Task: estimate the r2SCAN+U result for monoclinic NaMoSiO5 in C2/c, No. 15.
Answer: enthalpy of formation -2.46 eV atom⁻¹

Q: What does r2SCAN+rVV10 give for monoclinic SmYBr3 in C2/m, No. 12?
A: The enthalpy of formation is -1.78 eV atom⁻¹.

Task: estimate the r2SCAN result for cubic YNi4Zn in F-43m, No. 216.
Answer: enthalpy of formation -0.34 eV atom⁻¹

Task: estimate the r2SCAN result for orthorhombic Nb2Rh3Pt in Cmmm, No. 65.
Answer: enthalpy of formation -0.57 eV atom⁻¹

Task: estimate the r2SCAN result for ScTi2SnC in P4/mmm.
Answer: enthalpy of formation -0.70 eV atom⁻¹

Task: estimate the r2SCAN+U result for rhombohedral Cr3Nb(PO4)6 in R3, No. 146.
Answer: enthalpy of formation -2.33 eV atom⁻¹

Task: estimate the r2SCAN result for tetragonal CaGeN in P4/nmm, No. 129.
Answer: enthalpy of formation -0.78 eV atom⁻¹

Q: What does r2SCAN give for CaCO3-IIIb?
A: The enthalpy of formation is -2.43 eV atom⁻¹.
Measurements on CaCO3 (R-3c) find a formation enthalpy of -1207.6 kJ/mol (298 K).

Q: What does r2SCAN+U give for monoclinic MnAlF5 in C2/c, No. 15?
A: The enthalpy of formation is -3.47 eV atom⁻¹.

Task: estimate the r2SCAN result for tetragonal Y2IrAu3Al4 in P-4m2, No. 115.
Answer: enthalpy of formation -0.81 eV atom⁻¹

Q: What does r2SCAN+U give for triclinic Hg2NpBr4 in P-1, No. 2?
A: The enthalpy of formation is -1.23 eV atom⁻¹.

Q: What does r2SCAN+rVV10 give for In3Zr3TiSe8 in R-3m?
A: The enthalpy of formation is -1.15 eV atom⁻¹.

Task: estimate the r2SCAN result for tetragonal Ta4Ru5Al in P4/mmm, No. 123.
Answer: enthalpy of formation -0.51 eV atom⁻¹

Q: What does r2SCAN give for cubic BaCuP in P2_13, No. 198?
A: The enthalpy of formation is -0.87 eV atom⁻¹.

Task: estimate the r2SCAN+rVV10 result for orthorhombic La3MnSe6 in Cmc2_1, No. 36.
Answer: enthalpy of formation -1.87 eV atom⁻¹

Q: What does r2SCAN+rVV10 give for Ba6AuSe2I3 in C2/m?
A: The enthalpy of formation is -1.73 eV atom⁻¹.